Simulation summary

B1 C1 Fe1 Hf1 (P4/nmm), +1.5% (001) biaxial strain by PBEsol+DMFT (remark: not the ground state) => theoretical electronic band gap 0.00 eV
rhombohedral As$_{2}$Te$_{3}$, +2.4% axial strain in the [0001] direction by SCAN+rVV10 => theoretical electronic band gap 0.28 eV [measured: unstrained As2Te3 (C2/m): band gap 1.0 eV (298 K)]
Ge1 Sn1 (P6$_{3}$mc) by MS2 => theoretical electronic band gap 0.00 eV
Cd1 Hg1 Se1 Te4 Zn3 (Pm) by DFT (r2SCAN) => theoretical electronic band gap 0.36 eV